Formula	Case	Method	Remark	Spin-up minus spin-down s-electron count in the atomic PAW sphere [electrons]	l = 1 projected spin population in the atom's PAW augmentation sphere [electrons]	d component of the site-projected spin magnetisation (PAW sphere) [electrons]
amorphous InGaZnO4	Zn atom (neighbours O at 1.88, 1.90 and 2.02 Å; H at 1.73 Å; nearest metal Zn at 2.71 Å; 1.73 Å from the defect) at interstitial H (charge 0; as H on metal; nearest metals Zn at 1.7 Å, Zn at 1.7 Å, Ga at 3.1 Å, Ga at 3.2 Å and Zn at 3.4 Å)	DFT (r2SCAN)	a learned potential made the glass; the structure isn't a minimum in HSE06; this form is never the stable one in HSE06	-0.007	0.011	0.056